DFT-r2SCAN gives Pt_Ti^{×} in alpha-TiPt (in the titanium-rich limit, using a cell of 32 atoms) a ΔEf of 2.28 eV.
DFT-PBEsol gives a neutral Ge interstitial in GeC in P-6m2 (36-atom cell, Ge-rich) a ΔEf of 6.84 eV.
WC gives V_Sb^{×} (next to 3 Al and 1 In) in In4Al2P3Sb3 in P3m1 (36-atom supercell, referenced to the pure elements) (remark: doubtful: it includes the strain energy of another functional's geometry) a ΔEf of 3.21 eV.
DFT (LDA) gives V_Sb^{×} (site 2 of 5) in In2Ga4AsSb5 in Pm (24-atom supercell, referenced to the pure elements) (remark: doubtful: it includes the strain energy of another functional's geometry) a ΔEf of 2.89 eV.